Compound & Space group & Functional & Result \\
\hline
rhombohedral Ho3ScO6 & R-3, #148 & DFT (r2SCAN) & average atomic basin volume of holmium from Bader analysis 13.5 Å3; average atomic basin volume of scandium from Bader analysis 8.3 Å3; average atomic basin volume of oxygen from Bader analysis 14.9 Å3 \\
orthorhombic Ba3Sr3Ca2 & Immm, #71 & DFT (r2SCAN) & average atomic basin volume of barium from Bader analysis 50.3 Å3; average atomic basin volume of strontium from Bader analysis 56.5 Å3; average atomic basin volume of calcium from Bader analysis 67.3 Å3 \\
orthorhombic CeNiIn4 & Cmcm, #63 & DFT (r2SCAN) & average atomic basin volume of cerium from Bader analysis 23.2 Å3; average atomic basin volume of nickel from Bader analysis 16.5 Å3; average atomic basin volume of indium from Bader analysis 24.0 Å3 \\
CaYAsSe & R3m & r2SCAN+rVV10 & average atomic basin volume of calcium from Bader analysis 13.9 Å3; average atomic basin volume of yttrium from Bader analysis 15.6 Å3; average atomic basin volume of arsenic from Bader analysis 36.3 Å3; average atomic basin volume of selenium from Bader analysis 35.7 Å3 \\
Ba2RhH5 & I4mm & DFT (r2SCAN) & average atomic basin volume of barium from Bader analysis 27.9 Å3; average atomic basin volume of rhodium from Bader analysis 23.7 Å3; average atomic basin volume of hydrogen from Bader analysis 10.0 Å3 \\
RuRh2Pt & P4/mmm & DFT (r2SCAN) & average atomic basin volume of ruthenium from Bader analysis 13.2 Å3; average atomic basin volume of rhodium from Bader analysis 13.6 Å3; average atomic basin volume of platinum from Bader analysis 15.8 Å3 \\
tetragonal Gd2MgGe2 & P4/mbm, #127 & DFT (r2SCAN) & average atomic basin volume of gadolinium from Bader analysis 20.2 Å3; average atomic basin volume of magnesium from Bader analysis 12.5 Å3; average atomic basin volume of germanium from Bader analysis 30.9 Å3 \\
Nb5Rh4Zn & P4/mmm & DFT (r2SCAN) & average atomic basin volume of niobium from Bader analysis 14.1 Å3; average atomic basin volume of rhodium from Bader analysis 17.6 Å3; average atomic basin volume of zinc from Bader analysis 15.7 Å3 \\
orthorhombic ZrPd3Au4 & Immm, #71 & DFT (r2SCAN) & average atomic basin volume of zirconium from Bader analysis 12.3 Å3; average atomic basin volume of palladium from Bader analysis 16.4 Å3; average atomic basin volume of gold from Bader analysis 18.3 Å3 \\
tetragonal Sr5O4 & I4/m, #87 & DFT (r2SCAN) & average atomic basin volume of strontium from Bader analysis 19.4 Å3; average atomic basin volume of oxygen from Bader analysis 18.1 Å3 \\
BaNiAl9 & P63/mmc & DFT (r2SCAN) & average atomic basin volume of barium from Bader analysis 25.7 Å3; average atomic basin volume of nickel from Bader analysis 30.2 Å3; average atomic basin volume of aluminum from Bader analysis 16.4 Å3 \\
hexagonal LaAu3Al & P63/mmc, #194 & DFT (r2SCAN) & average atomic basin volume of lanthanum from Bader analysis 21.2 Å3; average atomic basin volume of gold from Bader analysis 26.5 Å3; average atomic basin volume of aluminum from Bader analysis 6.5 Å3 \\
monoclinic RbTlPSe4 & P21/m, #11 & r2SCAN+rVV10 & average atomic basin volume of rubidium from Bader analysis 25.8 Å3; average atomic basin volume of thallium from Bader analysis 32.3 Å3; average atomic basin volume of phosphorus from Bader analysis 15.0 Å3; average atomic basin volume of selenium from Bader analysis 33.9 Å3 \\
PrAg2In & Fm-3m & DFT (r2SCAN) & average atomic basin volume of praseodymium from Bader analysis 20.4 Å3; average atomic basin volume of silver from Bader analysis 23.0 Å3; average atomic basin volume of indium from Bader analysis 24.0 Å3 \\
TiSnF6 & P2/c & r2SCAN+rVV10 & average atomic basin volume of titanium from Bader analysis 6.5 Å3; average atomic basin volume of tin from Bader analysis 25.5 Å3; average atomic basin volume of fluorine from Bader analysis 15.2 Å3 \\
KCu2F5 & Imma & r2SCAN+U & average atomic basin volume of potassium from Bader analysis 19.5 Å3; average atomic basin volume of copper from Bader analysis 9.9 Å3; average atomic basin volume of fluorine from Bader analysis 14.2 Å3 \\
trigonal La3N2Se & P-3m1, #164 & DFT (r2SCAN) & average atomic basin volume of lanthanum from Bader analysis 21.3 Å3; average atomic basin volume of nitrogen from Bader analysis 17.5 Å3; average atomic basin volume of selenium from Bader analysis 30.2 Å3 \\
monoclinic C8H14N2O7S2 & P2/c, #13 & r2SCAN+rVV10 & average atomic basin volume of carbon from Bader analysis 7.6 Å3; average atomic basin volume of hydrogen from Bader analysis 4.9 Å3; average atomic basin volume of oxygen from Bader analysis 16.6 Å3; average atomic basin volume of nitrogen from Bader analysis 14.0 Å3; average atomic basin volume of sulfur from Bader analysis 24.9 Å3 \\
cubic Ca3Cu6Al2 & Im-3m, #229 & DFT (r2SCAN) & average atomic basin volume of calcium from Bader analysis 14.6 Å3; average atomic basin volume of copper from Bader analysis 19.4 Å3; average atomic basin volume of aluminum from Bader analysis 16.6 Å3 \\
orthorhombic Sc2ZrRh & Imm2, #44 & DFT (r2SCAN) & average atomic basin volume of scandium from Bader analysis 13.2 Å3; average atomic basin volume of zirconium from Bader analysis 24.4 Å3; average atomic basin volume of rhodium from Bader analysis 30.8 Å3 \\
monoclinic Rb2MgThTe4 & P2/m, #10 & r2SCAN+rVV10 & average atomic basin volume of rubidium from Bader analysis 29.9 Å3; average atomic basin volume of magnesium from Bader analysis 7.4 Å3; average atomic basin volume of thorium from Bader analysis 24.0 Å3; average atomic basin volume of tellurium from Bader analysis 51.2 Å3 \\
monoclinic Sr2Pt2Ga & C2/c, #15 & DFT (r2SCAN) & average atomic basin volume of strontium from Bader analysis 19.1 Å3; average atomic basin volume of platinum from Bader analysis 28.8 Å3; average atomic basin volume of gallium from Bader analysis 21.6 Å3 \\
LaNi2As2 & I4/mmm & DFT (r2SCAN) & average atomic basin volume of lanthanum from Bader analysis 21.0 Å3; average atomic basin volume of nickel from Bader analysis 12.9 Å3; average atomic basin volume of arsenic from Bader analysis 19.9 Å3 \\
orthorhombic Ti4VIr3 & Pmmm, #47 & DFT (r2SCAN) & average atomic basin volume of titanium from Bader analysis 9.6 Å3; average atomic basin volume of vanadium from Bader analysis 13.9 Å3; average atomic basin volume of iridium from Bader analysis 21.8 Å3 \\